Computed values

Mg6SSe2Te3 (Pm) by r2SCAN meta-GGA -> CBM effective mass 0.25 m_0
LiAgZnSiSe4 (No. 82) by r²SCAN-L -> V/N 23.3 Å^3/atom
NaLi2LaP2 (No. 164) by r2SCAN meta-GGA -> formation energy -1.09 eV atom⁻¹
CaY2O4 (No. 227) by r2SCAN meta-GGA -> length of lattice vector a 9.600 angstrom, D_calc 4.232 g/cm^3, average nearest-neighbor distance 2.284 angstrom
InCl2I (No. 12) by MACE-MPA-0+D3(BJ) (machine-learned potential) (remark: without LO-TO splitting) -> highest phonon wavenumber at q = 0 (without LO–TO splitting) 347 cm-1
In2Al2AsSb3 (P3m1) by r2SCAN meta-GGA -> length of lattice vector a 4.408 angstrom, c-axis lattice parameter 14.51 angstrom, D_calc 4.921 g/cm^3, average nearest-neighbor distance 2.641 angstrom
Ga3NAs2 (No. 156), (10-10) biaxial strain, ε = +1.2% by r2SCAN meta-GGA -> N(E) within ~0.2 eV of EF 0.082 states/eV per atom, energy difference ΔE with respect to the unstrained lattice 2.555 meV per atom, mean biaxial stress (tension positive) 1.823 GPa
La2ZnNiSb2 (No. 187) by PET-OMat-S (machine-learned potential) -> compression modulus 72 GPa
RbGeSbBr6 (P312), -1% uniaxial strain along [0001] by MS-B86bl -> V/N 41.8 Å^3/atom
BaMnSn (No. 129) by r²SCAN+rVV10 -> V/N 30.6 Å^3/atom
Al2BiSbO8 (No. 65) by DFT-LDA (remark: doubtful) -> static dielectric constant ε0 13.1
VTaO5 (No. 15) by HISS (remark: without LO-TO splitting) -> highest phonon wavenumber at q = 0 (without LO–TO splitting) 1078 cm-1